Calculated properties

PBEsol+U predicts that a (010)-oriented film of Zr2O (about 8 Å thick) has a vacuum work function of 3.82 eV.

r²SCAN predicts that a P_N center in Zr4AlN2 [Cmcm, #63] (25% P) has an a-axis length of 3.426 Å, a lattice parameter b of 11.40 Å, a lattice constant c of 12.14 Å, a ⟨d⟩ from the doped site to its 6 NNs of 2.556 Å and a lattice volume change on a per-atom basis of 6.768 %.

HSE gives a (101)-oriented film of Ag2In (about 8 Å thick ({610} on the underlying cubic axes)) a computed band gap of 0.00 eV.

GGA-PBEsol gives V3Mn2ReCo3Pt3 [P-1, #2] (remark: doubtful) a net spin moment of 0.27 μB/atom.

HSE03 gives a nanosheet of ordered SnS0.25Se1.75 [Cm, #8] (1 layer) (remark: doubtful) a valence band maximum below the vacuum level of 6.43 eV.

vdW-DF2 gives the (11-20) surface of MgSc2Se [R-3m] (5.4 Å film) a density of states within about 0.2 eV of the Fermi energy of 1.190 states/eV per atom.

DFT-LDA gives a neutral Ti vacancy (next to 4 Mo and 10 Ti) in Ti4Mo [P-1] (30-atom cell, Ti-rich) (remark: doubtful: it includes the strain energy of another functional's geometry) a formation energy E_f of 1.26 eV.

r²SCAN predicts that Sc4Pd2AgIn [R-3m, #166] has a density of states within about 0.2 eV of the Fermi energy of 0.610 states/eV per atom.

PET-OMAD-S (machine-learned potential) gives a Nb_Si center in ThSi2-type yttrium disilicide (1 in 20) a ΔE_sub of 0.55 eV.

r²SCAN predicts that a Cl_Se center in TiSn3S6Se2 [R-3m, #166] (1 in 4) has a computed width of the largest electronic gap close to EF of 0.690 eV and a computed gap between the highest occupied and lowest unoccupied levels of 0.000 eV.

BEEF-vdW predicts that the (100) surface of Ba2Y2Bi2S [I4/mmm] (12.9 Å film) has a density of states within about 0.2 eV of the Fermi energy of 0.950 states/eV per atom.

r²SCAN predicts that Sr2ZnNAs [P21/m, #11] has an electron effective mass of 0.69 m0.

PBEsol+D3(BJ) predicts that Cs2BaCd2Te4 (010) [C2/m, #12] (9.4 Å film) has an EA of 2.39 eV.

rVV10 predicts that a Re_Ti center in 1T-titanium disulphide (1 in 9) has a ΔE_sub of 3.47 eV.

SCAN+rVV10 predicts that a neutral N interstitial in ZrV6Sn4 [C2/m] (33-atom cell) has a density of states within about 0.4 eV of the Fermi energy of 0.609 states/eV per atom.

BEEF-vdW predicts that a V_Fe⁰ center in quadruple perovskite LaFe4Cu3O12 (40-atom cell) has a density of states within about 0.4 eV of the Fermi energy of 0.366 states/eV per atom, a spin polarization near the Fermi level of -23.04 %, a net spin magnetic moment per cell of 19.53 μ_B and a maximum atom-resolved spin moment of 3.513 μ_B.